First-principles data

Sn8PdY4 (space group Pmm2) by r2SCAN meta-GGA => reflectivity at 450 nm 52 %, reflectivity at 550 nm 55 %, reflectivity at 633 nm 55 %, reflectivity at 650 nm 56 %
Ac2PtZn3 (space group Pmm2) by r2SCAN meta-GGA => reflectivity at 450 nm 42 %, reflectivity at 550 nm 70 %, reflectivity at 633 nm 73 %, reflectivity at 650 nm 73 %
BaNiPdSn2 (space group I-4m2) by r2SCAN meta-GGA => reflectivity at 450 nm 45 %, reflectivity at 550 nm 49 %, reflectivity at 633 nm 40 %, reflectivity at 650 nm 40 %
Mg3Rh2PtIn3 (space group P-62m) by r2SCAN meta-GGA => reflectivity at 450 nm 45 %, reflectivity at 550 nm 49 %, reflectivity at 633 nm 51 %, reflectivity at 650 nm 53 %
Fe3CaSi2 (space group P63/mmc) by r2SCAN meta-GGA => reflectivity at 450 nm 44 %, reflectivity at 550 nm 48 %, reflectivity at 633 nm 57 %, reflectivity at 650 nm 59 %
RhFe4 (space group I4/m) by r2SCAN meta-GGA => reflectivity at 450 nm 53 %, reflectivity at 550 nm 55 %, reflectivity at 633 nm 58 %, reflectivity at 650 nm 58 %
Rh2MgSc2 (space group P4/mbm) by r2SCAN meta-GGA => reflectivity at 450 nm 48 %, reflectivity at 550 nm 50 %, reflectivity at 633 nm 50 %, reflectivity at 650 nm 49 %
AgAu3Zn2 (space group Cmmm) by r2SCAN meta-GGA => reflectivity at 450 nm 62 %, reflectivity at 550 nm 77 %, reflectivity at 633 nm 85 %, reflectivity at 650 nm 86 %
Al6Ru5 (space group Immm) by r2SCAN meta-GGA => reflectivity at 450 nm 42 %, reflectivity at 550 nm 54 %, reflectivity at 633 nm 56 %, reflectivity at 650 nm 56 %
ZnSc2 (space group Cmcm) by r2SCAN meta-GGA => reflectivity at 450 nm 52 %, reflectivity at 550 nm 48 %, reflectivity at 633 nm 52 %, reflectivity at 650 nm 52 %
Sc3NiAl5 (space group P-62m) by r2SCAN meta-GGA => reflectivity at 450 nm 47 %, reflectivity at 550 nm 54 %, reflectivity at 633 nm 57 %, reflectivity at 650 nm 57 %
CdPdSm (space group P-62m) by r2SCAN meta-GGA => reflectivity at 450 nm 45 %, reflectivity at 550 nm 53 %, reflectivity at 633 nm 51 %, reflectivity at 650 nm 53 %
SnCuCa (space group P-6m2) by r2SCAN meta-GGA => reflectivity at 450 nm 55 %, reflectivity at 550 nm 48 %, reflectivity at 633 nm 58 %, reflectivity at 650 nm 62 %
Ti2Hf (space group P-62m) by r2SCAN meta-GGA => reflectivity at 450 nm 59 %, reflectivity at 550 nm 60 %, reflectivity at 633 nm 60 %, reflectivity at 650 nm 60 %
Sr3ZnAl (space group Cmcm) by r2SCAN+rVV10 => reflectivity at 450 nm 56 %, reflectivity at 550 nm 53 %, reflectivity at 633 nm 63 %, reflectivity at 650 nm 64 %
InZn3Au4Ba2 (space group P-4m2) by r2SCAN meta-GGA => reflectivity at 450 nm 65 %, reflectivity at 550 nm 63 %, reflectivity at 633 nm 64 %, reflectivity at 650 nm 63 %